Calculated properties

- CuHg2InS4 [Pmn2_1], neutral Cu vacancy: r2SCAN meta-GGA vacancy-induced Δμ_tot 0.00 μ_B
- Sr6Nb7O21 [R-3], neutral O vacancy: r2SCAN meta-GGA vacancy-induced Δμ_tot 0.00 μ_B